DFT results

| crystal | symmetry | system | theory | remark | result | observed |
|---|---|---|---|---|---|---|
| cubic TiBr4 | Pa-3 | - | PBEsol | - | computed band-gap energy 2.75 eV | - |
| AlB2-type MgB2 | P6/mmm | - | rVV10 | - | longitudinal wave velocity vl 10.7 km s⁻¹; transverse speed of sound 6.62 km s⁻¹; Debye temperature 992 K | Debye temperature 750 K (AlB2 type, calorimetric, specific heat) |
| CrCl2 | Pnnm | - | SCAN | - | spin magnetic moment of Cr 3.38 Bohr magnetons | ordered moment 3.68 μB (for Cr, 4.2 K) |
| orthorhombic CsVO3 | Pbcm | with r2SCAN cell and atomic positions | PBE0 | it relaxed far from the starting structure | computed band-gap energy 5.48 eV | optical gap 3.4 eV (absorption edge, approximate) |
| fcc Sr | - | - | MS2 | - | net magnetic moment μ 0.00 μB/atom | - |
| hexagonal PtPb | P6_3/mmc | - | revTPSS | - | unit-cell edge length a 4.300 angstrom; c-axis lattice parameter 5.475 angstrom | a = 4.26, c = 5.47 Å (B8_1) |
| MnP-type CrAs | - | - | PBEsol | - | spin magnetic moment of Cr 1.75 Bohr magnetons; spin magnetic moment of As 0.01 Bohr magnetons | ordered moment 1.7 μB (MnP type, for Cr, double helical order) |
| hcp Mg | - | - | vdW-DF3-opt2 | without LO-TO splitting | highest phonon wavenumber at q = 0 (without LO–TO splitting) 244 cm^-1 | highest zone-centre phonon 7.23 THz (hcp, 290 K, Γ3+ mode, from force-constant fit to measured phonon data) |